- Si0.5Ge0.5(100)-(2×1), with one Cl on each dimer atom, O atom (in O3Ru; bonded to Ru, and to Si of the surface) of reacted RuO4 (split into O2Ru (on Ge and Si), O (on Ge and Si) and O (on Si)), coverage 0.82 per nm²: r2SCAN+rVV10 (remark: one random arrangement of the alloy; other products may be lower) length of the O–Ru bond 1.95 Å, d(O–Si_surf) 1.61 Å, Δz above the uppermost heavy atom of the adsorbate-free surface -0.7 Å